[rev-vdW-DF2//r²SCAN+rVV10] SiH2Cl2 on the unhydroxylated, clean rutile TiO2(110) slab, coverage 0.87 per nm², intact (remark: not checked against measurements; depends on the slab's thickness; at best metastable, as a reacted form is lower in r2SCAN+rVV10): adsorption energy (negative if bound) = -0.69 eV
[vdW-DF2] SiH4 adsorbed on Mo(110), with half a layer of O in threefold hollows (2×1), coverage 0.89 per nm², intact (remark: not checked against measurements; at best metastable, as a reacted form is lower in r2SCAN+rVV10): adsorption energy (negative if bound) = -0.25 eV
[r²SCAN+rVV10] SiH(NMe2)3 adsorbed on bare monoclinic HfO2(-111), coverage 0.76 per nm², intact (remark: not checked against measurements): adsorption energy (negative if bound) = -2.04 eV
[optB88-vdW//rev-vdW-DF2] CH2NH adsorbed on the (10-12) facet of NbSi2 with Si as the terminating layer (remark: the same calculation in rev-vdW-DF2 missed its lab check): adsorption energy (negative if bound) = -1.87 eV, formation energy (against CH4(g), NH3(g) and H2(g)) = 0.47 eV
[r²SCAN+rVV10] HNEt2 adsorbed on bare Si(100), with buckled dimers (p(2×2)), coverage 0.85 per nm², intact (remark: this method missed its lab check): adsorption energy (negative if bound) = -2.03 eV
[rev-vdW-DF2] SiCl4 adsorbed on the (10-12) facet of TaSi2 with Si as the terminating layer (remark: this method missed its lab check): adsorption energy (negative if bound) = -0.41 eV, formation energy (against HCl(g), SiH4(g) and H2(g)) = -3.57 eV
[rev-vdW-DF2] atomic N adsorbed on TiN(111), with a full layer of NH in the places of the next N, coverage 1.08 per nm² (remark: not checked against measurements; an idealized termination; a bond of the surface opens): adsorption energy (negative if bound) = -3.77 eV, adsorption energy (against half a free N2 molecule) = 1.39 eV
[RPBE//rev-vdW-DF2] atomic I adsorbed on Ni/Si-terminated NiSi(010) (axes b < a < c) (remark: the same calculation in rev-vdW-DF2 missed its lab check): adsorption energy (negative if bound) = -2.11 eV, formation energy (against HI(g) and H2(g)) = -1.07 eV
[rev-vdW-DF2//r²SCAN+rVV10] AlMe3 adsorbed on α-cristobalite SiO2(101) with 4.9 NH2 per nm², coverage 0.61 per nm², intact (remark: not checked against measurements; counts from the monomer, though the vapour can be largely dimers; the surface is metastable, as it has a lower form): adsorption energy (negative if bound) = -1.36 eV
[rev-vdW-DF2] HCOOH adsorbed on Ru(10-15) (remark: this method missed its lab check; some starts fell apart, so it may be short-lived): adsorption energy (negative if bound) = -1.31 eV, formation energy (against H2O(g), CH4(g) and H2(g)) = 0.66 eV
[RPBE-D3//r²SCAN+rVV10] SiCl4 adsorbed on bare zinc-blende ZnS(110), coverage 0.82 per nm², intact (remark: the same calculation in r2SCAN+rVV10 missed its lab check; at best metastable, as a reacted form is lower in r2SCAN+rVV10): adsorption energy (negative if bound) = -0.41 eV
[RPBE//rev-vdW-DF2] CH3CHCH2 adsorbed on HfN(100) exposing both Hf and N atoms (remark: the same calculation in rev-vdW-DF2 missed its lab check; the program warned about an electronic state): adsorption energy (negative if bound) = -0.23 eV, formation energy (against CH4(g) and H2(g)) = 2.80 eV
[RPBE-D3//r²SCAN+rVV10] BH3 adsorbed on fluorinated α-Al2O3(0001), with 15.3 bridging F per nm², coverage 0.73 per nm², intact (remark: not checked against measurements; counts from the monomer, though the vapour can be largely dimers): adsorption energy (negative if bound) = -0.15 eV
[optB88-vdW//rev-vdW-DF2] IrF6 adsorbed on Ir(111) precovered with 5.8 CH3 per nm², 1.03 nm² cell (remark: the same calculation in rev-vdW-DF2 missed its lab check on clean surfaces): adsorption energy (negative if bound) = -2.83 eV, change in adsorption energy from the clean surface (positive if weaker) = -0.30 eV
[rev-vdW-DF2] AlH2(iPr-amd) adsorbed on Cu(111), iPr-amd: N,N'-diisopropylacetamidinate (remark: this method missed its lab check; some starts fell apart, so it may be short-lived): adsorption energy (negative if bound) = -1.77 eV, formation energy (against Al(s), CH4(g), NH3(g) and H2(g)) = 4.45 eV
[optB88-vdW//rev-vdW-DF2] adsorbed CH3CH(CH3)OH on Rh(111) with preadsorbed CO at 9.9 per nm², 1.01 nm² cell (remark: the same calculation in rev-vdW-DF2 missed its lab check on clean surfaces): adsorption energy (negative if bound) = -0.89 eV, change in adsorption energy from the clean surface (positive if weaker) = 0.00 eV
[RPA@PBEsol//r²SCAN+rVV10] AlCl3/W(110), clean surface, coverage 0.88 per nm², intact (remark: not checked against measurements; the RPA's k-mesh may be too coarse; counts from the monomer, though the vapour can be largely dimers; at best metastable, as a reacted form is lower in r2SCAN+rVV10): adsorption energy (negative if bound) = -2.19 eV
[HSE06-D3//r²SCAN+rVV10] MeSH adsorbed on amorphous Si3N4 with 4.3 NH2 and 4.3 NH per nm², coverage 0.86 per nm², intact (remark: not checked against measurements; one small patch, and a learned potential made the glass; the surface is metastable, as it has a lower form): adsorption energy (negative if bound) = -0.70 eV
[rev-vdW-DF2//r²SCAN+rVV10] SiH3(NEt2) adsorbed on bare Ge(100), with buckled dimers (p(2×2)), coverage 0.78 per nm², intact (remark: the same calculation in r2SCAN+rVV10 missed its lab check): adsorption energy (negative if bound) = -1.12 eV
[r²SCAN+rVV10 in VASP] O3 on the fluorinated (111) surface of bixbyite Y2O3 carrying 3.1 bridging F atoms per nm², coverage 0.52 per nm², intact (remark: not checked against measurements; the gap nearly closes, so it's sensitive to the cell and method): adsorption energy (negative if bound) = -1.14 eV
[rev-vdW-DF2] CH2CCH2 adsorbed on IrAl(110) exposing both Al and Ir atoms (remark: this method missed its lab check): adsorption energy (negative if bound) = -1.80 eV, formation energy (against CH4(g) and H2(g)) = 2.91 eV
[r²SCAN+rVV10] atomic fluorine on the bare RuO2(110) surface, coverage 0.85 per nm² (remark: this method missed its lab check; the slab's magnetism is unchecked; the slab's magnetism is probably much exaggerated): adsorption energy (negative if bound) = -4.04 eV, adsorption energy (against half a free F2 molecule) = -3.18 eV
[vdW-DF2] CF on the bare NiAl(110) surface, coverage 1.08 per nm², intact (remark: the same calculation in r2SCAN+rVV10 missed its lab check; at best metastable, as a reacted form is lower in r2SCAN+rVV10): adsorption energy (negative if bound) = -3.37 eV
[rev-vdW-DF2//r²SCAN+rVV10] CH4 adsorbed on hydroxylated wurtzite ZnO(10-10), with 3.0 terminal OH, 3.0 bridging OH and 3.0 H2O per nm², coverage 0.75 per nm², intact (remark: not checked against measurements): adsorption energy (negative if bound) = -0.16 eV
[RPBE-D3//r²SCAN+rVV10] acetylacetone (enol) adsorbed on bare rutile SnO2(110), coverage 0.78 per nm², intact (remark: depends on the slab's thickness; at best metastable, as a reacted form is lower in r2SCAN+rVV10): adsorption energy (negative if bound) = -1.45 eV
[r²SCAN+rVV10] HF/Ta(110), clean surface, coverage 0.81 per nm², intact (remark: this method missed its lab check; at best metastable, as a reacted form is lower in r2SCAN+rVV10): adsorption energy (negative if bound) = -0.42 eV